Simulation summary

We ran r2SCAN meta-GGA on La3NbN4 in #31 and found that its number of electrons in occupied 2p states per N atom is 4.0 and its E_F-referenced center of mass of the occupied N 2p partial DOS is -3.96 eV.